DFT results

r²SCAN run on alpha-vanadia, Ga_V center, 1/8 substitution (remark: doubtful: two programs disagree under PBEsol) finished: change in average atomic volume = -1.149 %